{"compound": "C in Si(001) at +2.3% strain under Bi at Δμ = −0.48 eV", "method": "r2SCAN", "surface energy γ [J/m2]": 0.927, "potential at the clearing threshold [eV]": -1.06, "average surface stress [N/m]": -0.663, "absolute chemical potential offset from the nearest phase boundary [eV]": 0.39, "energy change upon segregation ΔE_seg [eV]": -0.0222}